Simulation summary

| Formula | Symmetry | Method | Remark | Result |
|---|---|---|---|---|
| Y2RuNi3 | R-3m | hybrid DFT (HSE06) | - | density of states within about 0.2 eV of the Fermi level 0.632 states/eV per atom; shear modulus (Hill average) 37.25 GPa; Young's modulus (Hill average) 102.5 GPa; elastic constant C11 188.9 GPa; elastic constant C12 112.8 GPa; elastic constant C13 107.7 GPa |
| PbPtO4 | Cmmm | DFT (r2SCAN) | - | density of states within about 0.2 eV of the Fermi level 0.146 states/eV per atom |
| Mo7Au | P4/mmm | DFT (PBEsol) | - | density of states within about 0.2 eV of the Fermi level 0.862 states/eV per atom |
| B5N2As3 | R3m | r²SCAN+SOC | - | density of states within about 0.2 eV of the Fermi level 0.015 states/eV per atom |
| VHgBr4 | C2/m, monoclinic | DFT (LDA) | not the ground state | density of states within about 0.2 eV of the Fermi level 0.624 states/eV per atom; spin polarisation near the Fermi level 81.18 %; largest spin moment on one atom 2.446 μB |
| FeCo2NiN | P4/mmm, tetragonal | DFT (PBEsol) | - | density of states within about 0.2 eV of the Fermi level 1.038 states/eV per atom; spin polarisation near the Fermi level -51.95 %; shear modulus (Hill average) 111.4 GPa; Young's modulus (Hill average) 288.9 GPa; elastic constant C11 473.7 GPa; elastic constant C12 135.3 GPa |
| Ta2VC3 | P-3m1, trigonal | WC | - | density of states within about 0.2 eV of the Fermi level 0.400 states/eV per atom |
| Ir2RhCu | I-4m2, tetragonal | DFT (r2SCAN) | - | density of states within about 0.2 eV of the Fermi level 0.964 states/eV per atom; mean Fermi velocity 3.869 10⁵ m/s; Drude plasma energy (mean over directions) 5.958 eV; Drude plasma energy (in the basal plane) 6.855 eV; Drude plasma energy (along c) 3.539 eV; resistivity times mean free path, ρλ (mean over directions) 6.839 10⁻¹⁶ Ω m² |